{"compound": "RuCuAl2", "space_group": "P4/mmm", "method": "PBEsol", "lowest optical phonon at the zone centre (negative if imaginary) [cm⁻¹]": 144.7, "resistivity from phonons at 300 K (in the basal plane) [μΩ cm]": 8.632, "resistivity from phonons at 300 K (along c) [μΩ cm]": 11.22, "electrons' mean free path at 300 K [nm]": 15.48}